zirconium triselenide (P21/m), Bi_Se defect (site 3 of 3), 8.33% Bi | GFN1-xTB (tight binding) (remark: doubtful: it relaxed to a cell whose proportions differ from the given one's by over 8%) | computed occupied-unoccupied gap: 0.000 eV
PtCo4Ir2 (Imm2), (100) slab, 3.9 Å film | DFT (LDA) (remark: doubtful: it includes the strain energy of another functional's geometry) | γ_surf: 3.42 J m-2
ScAgF4 (P21/c), (010) surface, 7.8 Å film | DFT (PBEsol) | γ_surf: 0.50 J m-2
Ga3FeSr2 (P63/mmc), Ni_Fe defect, 1 in 6 | DFT (PBEsol) (remark: not the ground state) | a: 5.858 Å | lattice parameter c: 8.462 Å | average nearest-neighbor distance at the 6-coordinate dopant site: 2.613 Å | relative change in volume per atom: -0.547 %
Ba2PbF6 (Immm), (001) surface, 6.4 Å film | SOGGA | E_vac − E_CBM: 0.59 eV
CuV3 (Cmmm), (010) slab, 3.9 Å film | PET-MAD-S 1.6 (machine-learned potential) | γ_surf: 2.41 J m-2
cotunnite HfO2 (Pnma), (010) surface, 4.9 Å film | DFT (PBEsol) | ionization potential: 7.51 eV
ordered Rb0.8K0.2F (I4/mmm), (100) slab, 3.9 Å film | DFT (PBEsol) | E_vac − E_CBM: 0.89 eV